First-principles data

formula	symmetry	method	remark	formation energy referenced to the Cm phases of InGa3N4 and AlGa3N4 [meV atom⁻¹]
AlInGa6N8	Cm	MS2	doubtful: it includes the strain energy of another functional's geometry	3.143